DFT results

Task: estimate the LAK on r2SCAN geometries result for an In atom (bonded to 4 O and 1 H; to 5 O without the defect; 1.84 Å from the defect) at an O vacancy holding two H (charge 0; as two H on metals; the missing O was bonded to 2 In and 1 Zn; nearest metals In at 2.1 Å, In at 2.5 Å, Zn at 2.5 Å, Zn at 2.6 Å and Zn at 3.7 Å) in InGaZnO₄ (amorphous, low density, 4.75 g/cm³) (remark: such values missed their lab check, which had only other elements; a learned potential made the glass).
Answer: ¹¹⁵In C_Q -270 MHz